Task: estimate the r2SCAN result for Ti2Fe2RhPdAl2 (P-4m2, No. 115) (remark: doubtful: it includes the strain energy of another functional's geometry).
Answer: ΔHf -0.61 eV atom⁻¹

Q: What does r2SCAN+rVV10 give for NaLa2O3H (Immm, No. 71) (remark: doubtful: it includes the strain energy of another functional's geometry)?
A: The ΔHf is -2.61 eV atom⁻¹.

Q: What does r2SCAN give for MgPb2Zn3Te6 (P3m1, No. 156)?
A: The ΔHf is -0.51 eV atom⁻¹.

Task: estimate the OFR2 result for CaTe2O5 (C2/c, No. 15) (remark: doubtful: it includes the strain energy of another functional's geometry).
Answer: ΔHf -1.63 eV atom⁻¹

Q: What does PBEsol give for V7Sn (I4/mmm, No. 139)?
A: The ΔHf is -0.04 eV atom⁻¹.

Q: What does RPA@r2SCAN give for Y2ZnSi (P4/mmm, No. 123) (remark: doubtful: it includes the strain energy of another functional's geometry)?
A: The ΔHf is -0.49 eV atom⁻¹.

Task: estimate the vdW-DF2 result for Y2CBrCl (P1, No. 1) (remark: doubtful: it includes the strain energy of another functional's geometry).
Answer: ΔHf -1.69 eV atom⁻¹

Task: estimate the PET-OMat-S (machine-learned potential) result for VS3 (P-1, No. 2) (remark: doubtful: it includes the strain energy of another functional's geometry).
Answer: ΔHf -0.59 eV atom⁻¹

Q: What does r2SCAN give for Sc4AgZn2Al (C2)?
A: The ΔHf is -0.40 eV atom⁻¹.

Task: estimate the r2SCAN result for Cs2PdTe2 (Immm, No. 71) (remark: doubtful: it includes the strain energy of another functional's geometry).
Answer: ΔHf -0.97 eV atom⁻¹

Task: estimate the LDA result for Sc3Cu2Zn (P4/mmm).
Answer: ΔHf -0.31 eV atom⁻¹

Task: estimate the SevenNet-l3i5 (machine-learned potential) result for Cs2TaBr4I2 (I4/mmm, No. 139).
Answer: ΔHf -1.34 eV atom⁻¹

Q: What does PBEsol give for Cs5AuAs2 (R-3m)?
A: The ΔHf is -0.41 eV atom⁻¹.

Task: estimate the r2SCAN result for Zn3SiO (Imma, No. 74).
Answer: ΔHf -0.26 eV atom⁻¹

Task: estimate the PBEsol result for Ga3AsBi2 (P4/mmm, No. 123).
Answer: ΔHf 0.09 eV atom⁻¹

Q: What does N12 give for CuAlO2 (I-42d, No. 122)?
A: The ΔHf is -1.92 eV atom⁻¹.

Task: estimate the PBEsol result for Ba2Mg4CoPt (Amm2) (Amm2 order with 44% unlike pairs).
Answer: ΔHf -0.20 eV atom⁻¹

Task: estimate the PBEsol result for Li2Ta2Se3S (P3m1, No. 156).
Answer: ΔHf -1.12 eV atom⁻¹

Task: estimate the PBEsol result for AgCu7 (Fm-3m, No. 225).
Answer: ΔHf 0.06 eV atom⁻¹

Task: estimate the LDA result for VCrB2 (P-1, No. 2) (remark: doubtful: it includes the strain energy of another functional's geometry).
Answer: ΔHf -0.76 eV atom⁻¹

Task: estimate the SevenNet-0 (machine-learned potential) result for V7Mo (P4/mmm, No. 123).
Answer: ΔHf -0.05 eV atom⁻¹

Task: estimate the mBEEF result for Sr2HfBiO6 (P21/c) (remark: doubtful: it includes the strain energy of another functional's geometry).
Answer: ΔHf -2.79 eV atom⁻¹

Task: estimate the PET-OMat-S (machine-learned potential) result for LaMn2SiGeC (P4mm, No. 99).
Answer: ΔHf -0.44 eV atom⁻¹

Q: What does PET-OMat-S (machine-learned potential) give for Ag2MoBr6 (R-3, No. 148) (remark: doubtful: it includes the strain energy of another functional's geometry)?
A: The ΔHf is -0.57 eV atom⁻¹.